First-principles data

## Pb3Sn2S2Te3 (space group Cm), (010) surface, 8.7 Å film
HISS+SOC results
calculated smallest direct gap: 1.134 eV

## InGeTe3 (space group P21/m), (010) facet, slab thickness = 6.4 Å
HSE06 hybrid DFT results
remark: doubtful: it includes the strain energy of another functional's geometry
E_surf: 0.3 J/m^2

## La2Fe2P2N (space group C2/m)
AM05 results
density of states within about 0.2 eV of the Fermi energy: 0.746 states/eV per atom

## CaMg4La5 (space group P4/mmm), (110) surface, 5.6 Å film
HSE06 hybrid DFT results
calculated band gap Eg: 0.0 eV

## Ti4SiC2S (space group P-6m2), neutral vacant sulfur site (Va_S), 32-site supercell
DFT-LDA results
density of states within about 0.4 eV of the Fermi energy: 0.438 states/eV per atom

## rubidium silver indium chloride (RbAgInCl6) (space group C2)
r2SCAN meta-GGA results
smallest interatomic separation: 2.453 Å

## TiAuAl intermetallic (space group P63/mmc), (11-20) facet, slab thickness = 8.8 Å
MGGAC results
density of states within about 0.2 eV of the Fermi energy: 1.002 states/eV per atom

## InGa6P4As3 (space group Cm), neutral P vacancy (site 2 of 4), 42-atom cell
HISS results
calculated occupied-unoccupied gap: 0.000 eV

## L12 PdCu3 (space group Pm-3m), Y substituting for Pd, 1 in 8
MACE-MPA-0 (machine-learned potential) results
ΔE_sub: 0.6 eV

## Ti2Ag (space group I4/mmm)
r2SCAN+SOC results
density of states within about 0.4 eV of the Fermi energy: 0.732 states/eV per atom

## Ta8Co3NiAl12 (space group R-3m)
r2SCAN meta-GGA results
density of states within about 0.4 eV of the Fermi energy: 0.698 states/eV per atom
energy relative to the composition-weighted average of Ta2NiAl3 and Ta2CoAl3 in their R-3m forms: 1.304 meV per atom

## sodium cobalt nickel oxide (NaCoNi2O6) (space group C2/m), (010) facet, slab thickness = 12.5 Å
DFT (PBEsol) results
ionization potential (IP): 5.7 eV

## MgAg6Al intermetallic (space group P-6m2)
DFT (PBEsol) results
remark: doubtful
density of states within about 0.4 eV of the Fermi energy: 0.305 states/eV per atom

## Y2PdAuAl4 (space group Amm2), neutral Y vacancy (next to 10 Al, 2 Au, 3 Pd and 2 Y), 32-atom cell
r2SCAN meta-GGA results
density of states within about 0.4 eV of the Fermi energy: 0.368 states/eV per atom

## yttrium scandium nitride (YSc7N8) (space group Fm-3m), neutral yttrium antisite on the scandium site (Y_Sc) (site 2 of 2), pure-element reservoirs, 32-atom supercell
PET-OMat-S (machine-learned potential) results
formation energy: 1.1 eV

## Ge3SiC (space group Cm), (010) surface, 5.5 Å film
HSE06 hybrid DFT results
remark: doubtful: it includes the strain energy of another functional's geometry
E_surf: 0.9 J/m^2

## ruthenium oxide (RuO2) (space group Pa-3), ruthenium-site beryllium (Be_Ru), substituted fraction x = 1/8
HSE06 hybrid DFT results
density of states within about 0.4 eV of the Fermi energy: 0.278 states/eV per atom

## beryllium mercury telluride (BeHg4Te5), thin (010)-oriented layer, ≈9-Å-thick layer with the outermost Te substituted by Se, indices in the ordered crystal's lattice basis
HSE12 results
calculated band gap Eg: 1.6 eV

## Sr2Pt2InSn3 intermetallic (space group Cm), (010) facet, slab thickness = 6.6 Å
r2SCAN meta-GGA results
avg. NN distance rNN: 2.837 Å
z_max − z_min of the slab's atomic positions: 4.790 Å
smallest interatomic separation: 2.639 Å

## Ru5PdGa6 (space group Immm), (001) surface, 12.7 Å film
r2SCAN meta-GGA results
avg. NN distance rNN: 2.566 Å
z_max − z_min of the slab's atomic positions: 10.85 Å
smallest interatomic separation: 2.519 Å

## IrNi2 intermetallic (space group I4/mmm), (001) facet, slab thickness = 5.1 Å
r2SCAN meta-GGA results
avg. NN distance rNN: 2.503 Å
z_max − z_min of the slab's atomic positions: 3.351 Å
smallest interatomic separation: 2.503 Å

## GdNi3PdIn intermetallic (space group R3m)
SevenNet-0 (machine-learned potential) results
remark: doubtful: the cell and its end members may not have kept one structure
energy relative to the composition-weighted average of GdNi4In and GdPd4In in their F-43m forms: 6.363 meV per atom

## TaMoCo5Al intermetallic (space group Amm2)
r2SCAN meta-GGA results
lattice parameter a: 4.133 Å
lattice constant b: 5.290 Å
cell parameter along the c axis: 8.732 Å

## CaLaNiCu (space group Amm2)
DFT (PBEsol) results
cell volume per atom: 22 Å3/atom